compound & space group & method & remark & calculated band-gap energy [eV] & measured \\
\hline
intermetallic NiGa2Al6 & P-62m, #189 & DFT-r2SCAN & - & 0.00 & - \\
intermetallic Pd5Sn2 & Cccm, #66 & DFT-r2SCAN & - & 0.00 & - \\
magnesium aluminum vanadium oxide (Mg2AlVO6) & R3, #146 & DFT-HSE06 & - & 3.47 & - \\
Na6ZnGe2 & C2/m & DFT-HSE06 & - & 0.00 & - \\
Gd2S3-type yttrium(III) oxide & Pnma, #62 & DFT-HSE06 & - & 4.28 & Y2O3 (cubic, Ia-3): band gap 5.6 eV \\
cesium copper silver arsenide (Cs4CuAgAs2) & C2/m, #12 & DFT-HSE06 & - & 1.62 & - \\
silver indium telluride (Ag2InTe3) & Cc, #9 & r²SCAN+rVV10 & - & 0.00 & - \\
DyAu3Al7 & R-3c & DFT-r2SCAN & 4f levels left out & 0.00 & - \\
sodium uranium oxide (Na6UO6) & R-3, #148 & DFT-HSE06 & - & 4.22 & - \\
lithium trifluoroberyllate & C2/c, #15 & DFT-HSE06 & - & 10.71 & - \\
francium yttrium zinc selenide (FrYZnSe3) & Cmcm, #63 & r²SCAN+rVV10 & - & 2.53 & - \\
intermetallic La3Cu2Ga9 & Immm, #71 & DFT-r2SCAN & - & 0.00 & - \\